formula & space group & case & method & remark & result \\
\hline
wurtzite GaN & - & nitrogen-site arsenic next to beryllium in an interstitial position, charge +2, Cs symmetry, local vibrational mode: the 7th highest of 7, mostly of atoms other than the defect's Be, in a phonon gap & DFT-r2SCAN & - & mode KE fraction on one nearby As 0.47; fraction of the mode's kinetic energy on a Ga atom 2.59 Å from the defect's Be atom (larger fraction of 2 such atoms) 0.26; lower of the kinetic energy distribution (KED) fractions for the 2 gallium atoms 2.59 Å from the defect's beryllium 0.16 \\
TaN & No. 189 & zirconium diffusion via vacancies, Ta-substitutional, in a pair with V_Ta, rich limits at Δμ$_i$ = 0 or zero vacancy formation energy, whichever is reached first, without other compounds & optB86b-vdW on r2SCAN geometries & the same calculation in r2SCAN missed its lab check; may not be converged with the cell's size; diffusion in real samples may be far faster & diffusion activation energy at the equilibrium vacancy concentration under Ta-rich conditions 6.55 eV; diffusion activation energy at the equilibrium vacancy concentration under N-rich conditions 3.87 eV \\
zircon (ZrSiO$_4$) & - & silicon-site aluminum next to oxygen-site fluorine, charge -1, spin 1/2, about Cs symmetry, nucleus: Zr with 7 O at 2.16 to 2.34 Å and 1 F at 2.25 Å, with the most spin & PBEsol on HSE06 geometries & - & Voronoi spin population of the atom 0.491 electrons \\
β-Ga$_2$O$_3$ & - & gallium-site calcium next to the oxygen vacancy, CN(Ga site) = 6 O at 2.00 Å on average, CN(O site) = 3 Ga at 1.87 Å on average, total moment 1 μ_B in the 0 charge state and 0 μ_B in the -1 charge state, using the metastable structure of the 0 charge state & DD-r2SCAN + one-dimensional multiphonon theory with HSE06 coupling & one charge is never the lowest (negative U); such values missed their lab check badly, and real capture can be far faster & electron trapping cross-section at 300 K, direct multiphonon mechanism, trap charge 0 before capture 2.8e-15 cm² \\
Si–O bond cleavage in Si(OSiH$_3$)F$_2$-OSiH$_3$ (a cluster model of SiO$_2$) by F⁻ in aqueous solution & - & 3 added explicit waters, c(etchant) = 1 mol/L, associative path instead of the lowest path located & PBE0-D3(BJ)/SMD//B3LYP-D4 & this method missed its lab check & Gibbs energy of activation at 25 °C taken as the largest increase from the reactants or any preceding minimum 52.7 kJ/mol \\
wurtzite ZnO & No. 186 & zinc-site iridium, M$_{tot}$ = 2 μ_B at q = +1, M$_{tot}$ = 3 μ_B at q = 0 & DFT-HSE06 & a lower electronic state was found; such energies were too low in their lab check & vertical photoionization energy for electron emission from charge state 0 1.72 eV; vertical photoluminescence energy for hole capture at charge 0 0.82 eV \\
amorphous-phase In$_2$O$_3$ & - & 11 non-hydroxyl O atoms (those within 4 Å of the defect) at interstitial H (charge -1; as a hydroxyl; nearest metals In at 2.5 Å, In at 2.6 Å, In at 2.8 Å, In at 2.9 Å and In at 3.3 Å) & DFT-r2SCAN & not checked against measurements; a learned potential made the glass; it may ionize in a larger cell; metals trap two of the electrons, and in HSE06 such forms are almost never as stable as charge +1; without the cell's charged background, about 0.2 eV higher per unit of positive charge & average defect-induced change in the initial-state O 1s binding energy of the same atoms -0.25 eV \\
In-Ga-Zn oxide (amorphous, 2:3:1 metal atomic ratio) & - & O atom (neighbours Ga at 1.82 Å (which has 4 O), Ga at 1.83 Å (4 O), In at 2.32 Å (6 O)), pristine, quenched model 5, 1 eV broadening, energies calibrated against the measured ZnO peak & r2SCAN with a full core hole & not checked against measurements; a learned potential made the glass & O K-edge absorption intensity at the top of peak 1 of 3 (as a cross section) 1.12 Mb; σ$_{peak}$ (O K-edge, 2nd of 3 peaks) 1.00 Mb; peak absorption cross section σ$_{peak}$ at the oxygen K edge (3rd peak out of 3) 0.92 Mb \\
monoclinic HfO2 & P21/c & Sr on Hf's site next to a vacancy of O, on the O site with 3 Hf neighbours at a mean 2.08 Å, net spin 0 μB at charge 0 and 1 μB at charge -1 & HISS & the host also self-traps holes; such values missed their lab check & emission bandwidth at 0 K for hole capture by a center of charge -1 0.54 eV \\
reaction Cu(hfac)* → Cu(CF3C(O)CC(CF3)O)* + H* on Al/Cu-terminated θ-CuAl2(101) & - & hfac: hexafluoroacetylacetonate & rev-vdW-DF2 & this method missed its lab check; the barrier may be too low, as DFT didn't follow the whole path & barrier height from the adsorbed reactant to the transition state 1.86 eV \\
single Sn adatom on 1L-MoSe$_2$ & - & - & transition-state theory on HSE06//r2SCAN+rVV10 with r2SCAN+rVV10's prefactor & the same calculation in r2SCAN+rVV10 missed its lab check on barriers; only a scale, as the barrier is under 3 kT & hop frequency per pathway in the easiest direction at 400 °C 1.2e+10 s⁻¹ \\
aqueous conversion of [CuI2(H2O)]⁻ (distorted trigonal planar, singlet) to [CuI2(H2O)2]⁻ (tetrahedral, singlet) & - & any H2O consumed or released counted as liquid water & LC-ωPBE-D3(BJ)/SMD//B3LYP-D4 with no outer waters & not checked against measurements & ΔG°(25 °C) 15.8 kJ/mol \\
bare Rh(111) substrate & - & ordered monolayer of the amine C4H11N (R-NH2 → RNH2*, R = butyl), packing density 4.6 molecules/nm², 2 per supercell & optB88-vdW on rev-vdW-DF2 geometries & not checked against measurements & ΔE$_{rxn}$ per molecule (vs uncoated surface + gas, negative if favourable) -1.38 eV \\
Al-for-Si substitution in the near-interface region of SiO$_2$ on polar-oriented 4H-SiC & - & 1.3 Å into the amorphous SiO2 from interface 2, the C face, (000-1), of 4H-SiC against SiO2, at a site bonded to 1 C + 3 O & DFT-HSE06 & one site in one model; this method missed its lab check & E$_t$ − E$_v$ (+1/0), 4H-SiC 0.11 eV; +1/0 charge-transition level with respect to the 4H-SiC CBM, positive below it 3.02 eV; trap energy E$_T$ − E$_V$ for the +1/0 transition, with respect to the a-SiO$_2$ valence band 2.41 eV; trap level (+1/0) below E$_C$ of a-SiO$_2$ 5.06 eV; E$_t$ − E$_v$ (0/-1), 4H-SiC 0.36 eV; 0/-1 charge-transition level with respect to the 4H-SiC CBM, positive below it 2.78 eV \\
alpha-Al$_2$O$_3$ & No. 167 & aluminum-site carbon next to aluminum-site lanthanum, q = -1 & DFT-r2SCAN & such values missed their lab check & O 1s BE(defective) − BE(pristine), initial state only, single atom, higher-valued of 2 kinds of site at 2.8 Å from the defect centre -0.86 eV; initial-state O 1s core-level binding energy shift relative to the pristine crystal for an atom 3.1 Å from the defect center -0.64 eV; initial-state O 1s core-level binding energy shift relative to the pristine crystal for an atom 3.4 Å from the defect center -0.63 eV; initial-state O 1s core-level binding energy shift relative to the pristine crystal for an atom 3.5 Å from the defect center -1.58 eV; initial-state O 1s core-level binding energy shift relative to the pristine crystal for an atom 3.8 Å from the defect center -0.77 eV; initial-state O 1s core-level binding energy shift relative to the pristine crystal for an atom 4.3 Å from the defect center -1.13 eV \\
a free-standing (101) film of 8 cation layers cut from polar orthorhombic (Pca21) ZrO2 & - & polar axis c, with 1 HF taken up on each face per 37 Å² cell & LDA on r2SCAN+rVV10 geometries & not checked against measurements; includes the effect of the field from its faces' net charge; it may have no barrier to the lower form; only metastable & slab energy in excess of the bulk crystal and free HF at 0 K, divided by the total area of both surfaces 0.777 J/m2; formation energy relative to monoclinic P21/c bulk and gas-phase HF at 0 K 264.8 meV per cation \\